Sn2PbCdS4 in P4/mmm
functional: r2SCAN
mass density: 5.920 g/cc
avg. NN distance rNN: 2.885 Å
a-axis lattice constant: 5.771 Å
unit cell dimension c: 5.770 Å
Sn–neighbour distance averaged over the 6 closest atoms: 2.886 Å
Pb–neighbour distance averaged over the 6 closest atoms: 2.886 Å

Co₂Sb₂TeS in #4
functional: r2SCAN
mass density: 7.555 g/cc
avg. NN distance rNN: 2.444 Å
a-axis lattice constant: 6.265 Å
lattice parameter b: 6.048 Å
unit cell dimension c: 6.296 Å
conventional-cell β: 106.2 deg

NbWRh₂Ni₄ in #65
functional: r2SCAN
mass density: 11.69 g/cc
avg. NN distance rNN: 2.599 Å
W–neighbour distance averaged over the 12 closest atoms: 2.610 Å
Nb–neighbour distance averaged over the 12 closest atoms: 2.633 Å

Zr3ON in R3c
functional: r2SCAN
mass density: 6.990 g/cc
avg. NN distance rNN: 2.259 Å
a-axis lattice constant: 5.644 Å
unit cell dimension c: 15.69 Å
O–neighbour distance averaged over the 6 closest atoms: 2.294 Å
N–neighbour distance averaged over the 6 closest atoms: 2.279 Å

HfIr₂Ga in #69
functional: r2SCAN
mass density: 16.86 g/cc
avg. NN distance rNN: 2.746 Å
Hf–neighbour distance averaged over the 12 closest atoms: 2.818 Å

Ba₃MgCd₃Au₄ in #8
functional: r2SCAN
mass density: 8.664 g/cc
avg. NN distance rNN: 2.999 Å
a-axis lattice constant: 17.76 Å
lattice parameter b: 4.583 Å
unit cell dimension c: 8.304 Å
conventional-cell β: 117.7 deg

Pd2CoNiSn8 in I4/mmm
functional: r2SCAN
mass density: 8.357 g/cc
avg. NN distance rNN: 2.715 Å
a-axis lattice constant: 6.285 Å
unit cell dimension c: 12.88 Å
Ni–neighbour distance averaged over the 8 closest atoms: 2.709 Å
Co–neighbour distance averaged over the 8 closest atoms: 2.699 Å

Sr₂NiPdIn₂ in #31
functional: r2SCAN
mass density: 6.533 g/cc
avg. NN distance rNN: 2.881 Å
a-axis lattice constant: 4.543 Å
lattice parameter b: 7.558 Å
unit cell dimension c: 8.439 Å
Pd–neighbour distance averaged over the 9 closest atoms: 3.061 Å

Bi₆Se₄S₂Te₃ in #8
functional: HSE06+D3
mass density: 7.414 g/cc
avg. NN distance rNN: 2.915 Å
a-axis lattice constant: 7.237 Å
lattice parameter b: 12.54 Å
unit cell dimension c: 10.24 Å
conventional-cell β: 103.6 deg

Ge₂PN₃ in #4
functional: r2SCAN
mass density: 4.944 g/cc
avg. NN distance rNN: 1.667 Å
a-axis lattice constant: 4.577 Å
lattice parameter b: 5.904 Å
unit cell dimension c: 5.426 Å
conventional-cell β: 90.47 deg

EuRhAl₄SiGe in #139
functional: PBEsol
mass density: 5.381 g/cc
avg. NN distance rNN: 2.552 Å
a-axis lattice constant: 5.889 Å
unit cell dimension c: 16.50 Å
Si–neighbour distance averaged over the 5 closest atoms: 2.538 Å
Ge–neighbour distance averaged over the 5 closest atoms: 2.573 Å

Hf₂Zr₂S₅O in #8
functional: r2SCAN
mass density: 6.335 g/cc
avg. NN distance rNN: 2.380 Å
a-axis lattice constant: 6.088 Å
lattice parameter b: 10.52 Å
unit cell dimension c: 6.063 Å
conventional-cell β: 105.0 deg

Cu₃AgO₄ in #69
functional: r2SCAN
mass density: 6.443 g/cc
avg. NN distance rNN: 1.945 Å
a-axis lattice constant: 5.701 Å
lattice parameter b: 6.384 Å
unit cell dimension c: 10.27 Å
Ag–neighbour distance averaged over the 4 closest atoms: 2.223 Å

MnFeCo₆Ni₆ in #174
functional: r2SCAN
mass density: 8.941 g/cc
avg. NN distance rNN: 2.449 Å
a-axis lattice constant: 6.581 Å
unit cell dimension c: 4.043 Å
Fe–neighbour distance averaged over the 12 closest atoms: 2.481 Å
Mn–neighbour distance averaged over the 12 closest atoms: 2.509 Å

Ge3Sn4Si in I-42m
functional: r2SCAN
mass density: 5.278 g/cc
avg. NN distance rNN: 2.626 Å
a-axis lattice constant: 6.098 Å
unit cell dimension c: 12.20 Å
Si–neighbour distance averaged over the 4 closest atoms: 2.612 Å
Sn–neighbour distance averaged over the 4 closest atoms: 2.641 Å

Ga₄Si₂SeS in #82
functional: HSE06
mass density: 4.122 g/cc
avg. NN distance rNN: 2.413 Å
a-axis lattice constant: 5.618 Å
unit cell dimension c: 11.38 Å
S–neighbour distance averaged over the 4 closest atoms: 2.463 Å
Se–neighbour distance averaged over the 4 closest atoms: 2.546 Å

ZnPb₃Se₄ in #221
functional: r2SCAN
mass density: 7.654 g/cc
avg. NN distance rNN: 3.007 Å
a-axis lattice constant: 6.015 Å
Pb–neighbour distance averaged over the 6 closest atoms: 3.007 Å
Zn–neighbour distance averaged over the 6 closest atoms: 3.007 Å

NbPtCu₃Ni in #160
functional: r2SCAN
mass density: 11.73 g/cc
avg. NN distance rNN: 2.508 Å
a-axis lattice constant: 4.756 Å
unit cell dimension c: 11.65 Å
Cu–neighbour distance averaged over the 6 closest atoms: 2.378 Å
Ni–neighbour distance averaged over the 6 closest atoms: 2.378 Å

Rh6Al6SiGe2 in R-3
functional: r2SCAN
mass density: 6.963 g/cc
avg. NN distance rNN: 2.495 Å
a-axis lattice constant: 7.125 Å
unit cell dimension c: 15.51 Å
Si–neighbour distance averaged over the 6 closest atoms: 2.474 Å
Ge–neighbour distance averaged over the 6 closest atoms: 2.514 Å

Y₂Pd₅PtSi in #8
functional: r2SCAN
mass density: 9.822 g/cc
avg. NN distance rNN: 2.493 Å
a-axis lattice constant: 9.837 Å
lattice parameter b: 5.688 Å
unit cell dimension c: 6.506 Å
conventional-cell β: 119.9 deg

WPt2Si3 in Pmc21
functional: r2SCAN
mass density: 12.34 g/cc
avg. NN distance rNN: 2.439 Å
a-axis lattice constant: 3.503 Å
lattice parameter b: 9.191 Å
unit cell dimension c: 5.502 Å
W–neighbour distance averaged over the 10 closest atoms: 2.672 Å

HgZn₂Cd₂STe₄ in #5
functional: r2SCAN
mass density: 6.038 g/cc
avg. NN distance rNN: 2.572 Å
Zn–neighbour distance averaged over the 4 closest atoms: 2.585 Å
Cd–neighbour distance averaged over the 4 closest atoms: 2.768 Å

TaNbV₂Ni₁₂ in #42
functional: r2SCAN
mass density: 9.760 g/cc
avg. NN distance rNN: 2.460 Å
a-axis lattice constant: 8.283 Å
lattice parameter b: 10.02 Å
unit cell dimension c: 8.853 Å
Ta–neighbour distance averaged over the 12 closest atoms: 2.557 Å

Ca2Mg10Al3Ga in C2
functional: PBEsol
mass density: 2.112 g/cc
avg. NN distance rNN: 2.854 Å
a-axis lattice constant: 9.493 Å
lattice parameter b: 10.74 Å
unit cell dimension c: 8.072 Å
conventional-cell β: 115.1 deg